Simulation summary

TiSSe (space group P63mc), sheet, thickness of 4 layers; optB88-vdW (remark: doubtful); vacuum work function 5.61 eV
BiSbSe2Te (space group R3m), sheet, 1 monolayer; PBE+D3(BJ); cleavage energy 0.44 J m⁻²
Al2CTe (space group R3m), (11-20)-oriented surface, 12.7 Å thick film; HSEsol; theoretical Eg (direct) 1.151 eV
B2SbP (space group P-4m2); PET-MAD-S 1.6+D3(BJ) (machine-learned potential); V/N 14.4 Å3/atom